DFT results

Formula	System	Functional	Remark	O 1s XPS binding energy shift (initial-state approximation) referenced to the mean of all O sites in the defect-free film [eV]	Initial-state chemical shift of the O 1s XPS binding energy from the same atom's defect-free value [eV]
amorphous mixed oxide of indium, gallium and zinc in the atomic proportions 2:1:1	O atom (bonded to 1 In, 1 Ga and 2 Zn; 3.07 Å from the defect) at interstitial H (charge -1; as H on metal; nearest metals Zn at 1.6 Å, Zn at 1.7 Å, In at 2.6 Å, Ga at 2.9 Å and Zn at 3.2 Å)	r2SCAN meta-GGA	not checked against measurements; a learned potential made the glass; usually not the lowest form at this charge; includes a lasting rearrangement of the glass; without the cell's charged background, about 0.2 eV higher per unit of positive charge; with the core hole its sign may differ	-0.02	0.32
glassy Ga₂O₃	O atom (bonded to 3 Ga; 2.78 Å from the defect) at an O vacancy holding one H (charge -1; as H on metal; the missing O was bonded to 4 Ga; nearest metals Ga at 1.9 Å, Ga at 2.1 Å, Ga at 2.2 Å, Ga at 2.3 Å and Ga at 3.2 Å)	r2SCAN meta-GGA	not checked against measurements; a learned potential made the glass; metals trap two of the electrons, and in HSE06 such forms are almost never as stable as charge +1; without the cell's charged background, about 0.2 eV higher per unit of positive charge; with the core hole its sign may differ	0.14	0.21